r2SCAN meta-GGA gives TlPt(PO4)2 in R-3 a magnetic polarization J of 0.072 T and a spin polarisation P(EF) of -58 %.
r2SCAN meta-GGA gives SrEuMgWO6 in F-43m a magnetic polarization J of 0.66 T.
r2SCAN meta-GGA predicts that Sc6CBi2 in Fm-3m has a magnetic polarization J of 0.27 T and a spin polarisation P(EF) of -21 %.
r2SCAN meta-GGA predicts that Li2CrZrS4 in P2/m has a magnetic polarization J of 0.30 T and a spin polarisation P(EF) of 50 %.
r2SCAN+rVV10 gives Li3Cu2Br6 in R-3m a magnetic polarization J of 0.050 T and a spin polarisation P(EF) of -100 %.
r2SCAN meta-GGA gives Co5Ru in Amm2 a magnetic polarization J of 1.62 T and a spin polarisation P(EF) of -48 %.
r2SCAN meta-GGA gives Cs3BaTc2O8 in P-3m1 a magnetic polarization J of 0.11 T and a spin polarisation P(EF) of 100 %.
r2SCAN meta-GGA gives K2LiCdF6 in Fm-3m a magnetic polarization J of 0.083 T and a spin polarisation P(EF) of -100 %.
r2SCAN+U predicts that GdPuO4 in I41/amd has a magnetic polarization J of 1.52 T.
r2SCAN+U gives MgFe2(PO4)2 in C2/c a magnetic polarization J of 0.31 T.
r2SCAN meta-GGA predicts that MnCo in Pmm2 has a magnetic polarization J of 1.57 T and a spin polarisation P(EF) of -34 %.
r2SCAN meta-GGA predicts that Na2MnPuSe4 in P2/m has a magnetic polarization J of 0.54 T and a spin polarisation P(EF) of 100 %.
r2SCAN meta-GGA gives MnNi6Zn3 in P21/m a magnetic polarization J of 0.58 T and a spin polarisation P(EF) of -30 %.
r2SCAN meta-GGA predicts that MoMnCo2 in Fm-3m has a magnetic polarization J of 1.55 T and a spin polarisation P(EF) of 28 %.
r2SCAN+U predicts that Mn3Cr2V(PO4)6 in P1 has a magnetic polarization J of 0.11 T.
r2SCAN meta-GGA gives LiNp2F8 in C2/m a magnetic polarization J of 0.50 T and a spin polarisation P(EF) of 100 %.
r2SCAN+rVV10 predicts that Ba11Bi10 in I4/mmm has a magnetic polarization J of 0.021 T and a spin polarisation P(EF) of 17 %.
r2SCAN+U gives SrCa7Mn6Al2O20 in P1 a magnetic polarization J of 0.21 T.
r2SCAN meta-GGA predicts that La12Co6Te in Im-3 has a magnetic polarization J of 0.013 T and a spin polarisation P(EF) of -3 %.
r2SCAN meta-GGA gives VWCr2 in Fm-3m a magnetic polarization J of 0.15 T and a spin polarisation P(EF) of -35 %.
r2SCAN meta-GGA predicts that PaPuP2 in R-3m has a magnetic polarization J of 0.63 T and a spin polarisation P(EF) of -45 %.
r2SCAN meta-GGA gives La3NiCu in C2/m a magnetic polarization J of 0.068 T and a spin polarisation P(EF) of 17 %.
r2SCAN meta-GGA gives Eu2O2(SO4) in C2/c a magnetic polarization J of 1.25 T and a spin polarisation P(EF) of 100 %.
r2SCAN+U gives RbNpV2O8 in C2/m a magnetic polarization J of 0.10 T.